Calculated properties

monoclinic hafnia, V_O–V_O center, charge -3, spin 1/2, on the O site with 4 Hf at a mean 2.20 Å and the O site with 4 Hf at a mean 2.20 Å, about Ci symmetry, nucleus: O with 3 Hf at 1.99 to 2.38 Å, 4.67 Å from the atom with the most spin, mean of 2 alike | HSE06 hybrid DFT | isotropic ¹⁷O hyperfine coupling a -4.38 MHz | axial ¹⁷O hyperfine coupling b (A∥ = a + 2b) -0.45 MHz | quadrupole coupling eQVzz/h of ¹⁷O -0.57 MHz | field-gradient asymmetry η 0.47 | net spin on the atom (in its Voronoi cell) 0.003 electrons | net p spin on the atom (in its PAW sphere) 0.001 electrons
α-aluminum oxide in R-3c, rhombohedral, Si_Al–V_O center, charge -2, spin 1/2, about C1 symmetry, nucleus: O with 3 Al at 1.76 to 1.83 Å, 2.74 Å from the atom with the most spin | DD-PBE0 on HSE06 geometries | isotropic ¹⁷O hyperfine coupling a -58.5 MHz | axial ¹⁷O hyperfine coupling b (A∥ = a + 2b) -7.39 MHz | quadrupole coupling eQVzz/h of ¹⁷O 3.10 MHz | net spin on the atom (in its Voronoi cell) 0.065 electrons
alpha-quartz SiO2 in P3221, Cu on Si's site, charge -1, spin 1, about C2 symmetry, nucleus: O with 1 Si at 1.58 Å and 1 Cu at 1.81 Å, 1.81 Å from the atom with the most spin, mean of 2 alike | r2SCAN on HSE06 geometries (remark: in a test radical the isotropic part was over 25% off the all-electron value) | isotropic ¹⁷O hyperfine coupling a -19.6 MHz | axial ¹⁷O hyperfine coupling b (A∥ = a + 2b) -10.4 MHz